Simulation summary

Within r2SCAN, orthorhombic Re3Ge7 [Cmcm, No. 63] (relaxed using the r2SCAN functional, a the shortest axis and c the longest) is found to have a product ρλ of resistivity and mean free path (constant mean free path, along a) of 38.0 ×10⁻¹⁶ Ω m², a product ρλ of resistivity and mean free path (constant mean free path, along b) of 137 ×10⁻¹⁶ Ω m², a product ρλ of resistivity and mean free path (constant mean free path, along c) of 154 ×10⁻¹⁶ Ω m² and a product ρλ of resistivity and mean free path (constant mean free path, from the conductivity's mean over directions) of 74.7 ×10⁻¹⁶ Ω m².
Within PBEsol on HSE06 geometries, a Va_Ge-F_i pair in α-Ge (at the measured lattice, charge -2, spin 1/2, about C1 symmetry, nucleus: F with 1 Ge at 1.80 Å, part of the defect, 2.6 Å from the atom with the most spin) (remark: probably depends on the cell's size; sensitive to the k-mesh) is found to have a net spin on the atom (in its Voronoi cell) of 0.017 electrons.
the gas-phase reaction GaH2(tBu) → GaH3 + Me2C=CH2 was studied in ωB97M-V//PBE0-D3(BJ) (remark: this method missed its lab check), where its activation enthalpy at 298 K (one step) equals 136.9 kJ/mol, its Gibbs energy of activation at 298 K and 1 bar (one step) equals 145 kJ/mol, its Gibbs energy of activation at 500 K and 1 bar (one step) equals 149 kJ/mol and its Gibbs energy of activation at 700 K and 1 bar (one step) equals 154 kJ/mol.
(Sc, W) co-doped anatase TiO2 (2 Sc_Ti + 1 W_Ti in 8 f.u.) (minimum-energy configuration among those examined, no residual stress, sp. gr. Cm) was studied in r²SCAN+rVV10 (remark: not checked against measurements), where its largest displacement of O from its ideal site equals 0.15 Å.
Within ωB97M-V//r²SCAN+rVV10, atomic N adsorbed on Si(111), with one H on each top Si atom (coverage 0.87 per nm², reacted: NH (with H from the surface, on Si)) (remark: not checked against measurements; other products may be lower) is found to have a reactive adsorption energy from the gas (negative if exothermic) of -4.06 eV.
CsCl-type ScAg (geometry optimized at the r²SCAN level) was studied in PBEsol + Boltzmann transport with a constant relaxation time (remark: the same calculation in r2SCAN missed its lab check on Hall coefficients for a constant mean free path), where its ordinary weak-field Hall coefficient at 295 K (negative if electron-like) equals 0.479 ×10⁻¹⁰ m³/C.
Within rev-vdW-DF2, IrCl(CO)3* + AlH2* -> Ir(CO)3* + AlH2Cl* on Al/Ir-terminated IrAl (110) (remark: this method puts whole depositions too far uphill; a bond is so stretched that an adsorbate may be little more than its pieces) is found to have a reaction energy (each species adsorbed separately) of -1.41 eV.
Within HSE06, interstitial C inside the layer in free-standing monolayer 1T-PtSe2 (remark: the same atoms are lower as another defect; such sites, shapes and spins missed their lab check) is found to have a net spin moment (charge +1) of 1 μB, a distance from the C atom to its nearest neighbour, Pt (charge +1) of 1.96 Å, a Bader charge of the C atom (charge +1) of -0.44 e, a net spin moment (charge 0) of 0.0 μB, a distance from the C atom to its nearest neighbour, Pt (charge 0) of 1.94 Å and a Bader charge of the C atom (charge 0) of -0.41 e.
Within B2GP-PLYP-D3(BJ)//ωB97X-D3(BJ), the dissociative (e,2e) reaction of gas-phase TeBr(NH2) leading to neutral Te(NH2) and the Br⁺ ion (remark: not checked against measurements) is found to have a thermochemical threshold energy at 0 K of 13.92 eV.
the acid hydrolysis of the Si–C bond in Si(OH)3-CH2SiH3 (a cluster model of SiC or SiCO) by H3O⁺ in aqueous solution (extra explicit H2O: 3, etchant: 1 mol/L, mechanism: dissociative) was studied in PBE0-D3(BJ)/SMD//B3LYP-D4 (remark: this method missed its lab check; in ωB97M-V/SMD it lies below a neighboring minimum, so is no barrier from that side; probably too high, as the hydronium must stay beside the bond), where its Gibbs energy of the third transition state relative to the separated reactants (H transfer, 25 °C) equals 123.1 kJ/mol.
Within PBE0-D3(BJ)//ωB97X-D3(BJ), the gas-phase silylation Cu(P(CH3)3)(acac) + SiH4 → Cu(P(CH3)3)(SiH3) + Hacac (Hacac: acetylacetone (enol), acac: acetylacetonate) (remark: not checked against measurements) is found to have a reaction enthalpy at 298 K of 70.6 kJ/mol.
Within scalar-relativistic r²SCAN, an isolated neutral Ca–Ru atom pair (lowest-energy state found, ratio of the interatomic potential to the unscreened nuclear repulsion) (remark: not checked against measurements) is found to have a screening function (1.2 Å apart) of 0.00377, a screening function (1.3 Å apart) of 0.00241, a screening function (1.4 Å apart) of 0.00145, a screening function (1.5 Å apart) of 0.000798, a screening function (1.6 Å apart) of 0.000373 and a screening function (1.8 Å apart) of -5.13e-05.
ZrO2 in the tetragonal P42/nmc structure with Lu replacing 6.25% of the cations, charge-balanced by vacancies on 1.56% of the O sites (0 GPa, Zr30Lu2O63 quasirandom supercell, single configuration) was studied in r²SCAN+rVV10, where its density equals 6.328 g/cm³ and its effective polar phonon frequency equals 227 cm-1.
Within RPBE//rev-vdW-DF2, the reaction CH2CHCH* → CHCHCH* + H* on Rh(211) is found to have an activation barrier from the adsorbed reactant of 0.66 eV.
Within LAK on r²SCAN geometries, SnO2 (P42/mnm) heavily doped with Hf to 1.1×10²¹ cm⁻³ (4.17% substitution of Sn) (periodically repeated neutral dopants, lattice constants fixed at the undoped r2SCAN values, no SOC) (remark: not checked against measurements) is found to have a shift of the valence band edge on doping (aligned at the host's cores) of 0.001 eV, a spectral weight kept by the valence band edge of 100 %, a share of the valence band edge on Hf of 0.0 %, a shift of the conduction band edge on doping (aligned at the host's cores) of 0.150 eV, a spectral weight kept by the conduction band edge of 96 % and a share of the conduction band edge on Hf of 0.8 %.
Within PBEsol at r²SCAN's lattice, a B_Si-Va_O pair in quartz (SiO2) [P3221, No. 154] (charge +1, C1 symmetry, local vibrational mode: the highest of 4, mainly a stretch of O-B) (remark: its lab check passed, but had no case like this) is found to have a harmonic wavenumber of 1369 cm-1.
An In atom (neighbours O at 2.09, 2.10, 2.15, 2.17 and 2.27 Å; H at 2.13 Å; nearest metal Ga at 3.02 Å; 2.13 Å from the defect) at interstitial H (charge -1; as H on metal; nearest metals In at 2.1 Å, In at 2.2 Å, In at 2.2 Å, In at 2.9 Å and Zn at 2.9 Å) in amorphous In-Ga-Zn oxide (In:Ga:Zn = 5:1:6) was studied in r2SCAN (remark: not checked against measurements; a learned potential made the glass; usually not the lowest form at this charge; without the cell's charged background, about 0.2 eV higher per unit of positive charge; with the core hole its sign may differ), where its initial-state In 1s binding-energy shift (relative to its element's mean in the defect-free film) equals -0.06 eV and its initial-state In 1s binding-energy shift (relative to the same atom without the defect) equals -0.03 eV.
Within RPBE//rev-vdW-DF2, the reaction SiH4* + F* → SiH3* + HF* on Si-terminated C49-TiSi2(021) (axes a < c < b) (remark: a lower path, on which other bonds change too, may exist) is found to have an activation barrier from the separately adsorbed reactants of 1.38 eV.
the gas-phase reaction Ti(OEt)4 + NH3 → Ti(NH2)(OEt)3 + EtOH was studied in r²SCAN-D4//PBE0-D3(BJ) (remark: not checked against measurements), where its reaction enthalpy at 298 K equals 73.3 kJ/mol.
Bis(cyclopentadienyl)dihydridomolybdenum adsorbed on a full inhibitor layer of acetic acid (bound by AcOH → C2H3O* + O* + ½ H2; 3.9 per nm²), less one molecule per cell, on bare Mo(110) (1.54 nm² cell) was studied in transition-state theory on r²SCAN+rVV10 (remark: not checked against measurements; with estimated vibrations), where its Arrhenius activation energy of molecular desorption (250 °C) equals 1.36 eV, its log10 of the prefactor of molecular desorption in s⁻¹ (250 °C) equals 18.5, its log10 of the rate constant of molecular desorption in s⁻¹ (150 °C) equals 2.2, its log10 of the rate constant of molecular desorption in s⁻¹ (250 °C) equals 5.4 and its log10 of the rate constant of molecular desorption in s⁻¹ (350 °C) equals 7.4.
dissociative electron ionisation of an isolated Ru(NH2)3 molecule into Ru(NH2)2⁺, neutral NH2 and 2 outgoing electrons was studied in B2GP-PLYP-D3(BJ)//ωB97X-D3(BJ) (remark: not checked against measurements), where its thermochemical threshold energy at 0 K equals 10.55 eV.
Within r²SCAN molecular dynamics, one impact of a neutral 14 eV Ar atom on (0001) plane of graphite (incident angle 60° (0° = normal), undeflected path 1.42 Å from one C and 1.17 Å from a second, both in the top layer, sample at 0 K, depths referenced to the topmost host atom, negative outward) (remark: one trajectory, not a mean) is found to have a gain in potential energy (at 178.4 fs) of 1.40 eV.
Within rev-vdW-DF2//r²SCAN+rVV10, the reaction [C4H10N]* + Hf(NMe2)4 → NMe2* + [C4H10N]Hf(NMe2)3 (Hf(NMe2)4 = tetrakis(dimethylamido)hafnium) at a full inhibitor layer of butylamine (bound by BuNH2 + OH* → C4H10N* + H2O; 4.2 per nm²), less one molecule per cell, on amorphous HfO2 with 6.7 OH per nm² (1.19 nm² cell) (remark: not checked against measurements; from a constrained structure, not a true saddle; one patch of a glass that a learned potential made; the constraint may raise the top; the products lie above the transition state) is found to have a transition-state energy (relative to the separated reactants) of 0.20 eV.
Within r2SCAN, an O atom (of a hydroxyl; neighbours Ga at 1.94 Å (which has 4 O), Zn at 2.25 Å (4 O), In at 2.27 Å (5 O); H at 0.974 Å; 0.97 Å from the defect) at interstitial H (charge -1; as a hydroxyl; nearest metals Ga at 2.5 Å, In at 2.8 Å, Zn at 2.8 Å, Zn at 3.2 Å and Ga at 3.3 Å) in amorphous indium gallium zinc oxide with an atomic ratio of In:Ga:Zn = 3:1:2 (remark: such values missed their lab check; a learned potential made the glass; it may ionize in a larger cell; metals trap two of the electrons, and in HSE06 such forms are almost never as stable as charge +1) is found to have a quadrupole coupling C_Q of ¹⁷O of -6.05 MHz and a field-gradient asymmetry η of 0.50.